Simulation summary

Task: estimate the r2SCAN meta-GGA result for a (010)-oriented o-O₅P₂ surface (top layer O, then P).
Answer: energy of filled surface states above the top of the valence band 1.90 eV and mean tensile surface stress (τ_11 + τ_22)/2 0.7 N/m

Task: estimate the r²SCAN+rVV10 result for a neutral Te vacancy in PdCr2Te4 (Fd-3m) (Te-rich).
Answer: unrelaxed defect formation energy 2.74 eV and change in total magnetic moment 0.9 Bohr magnetons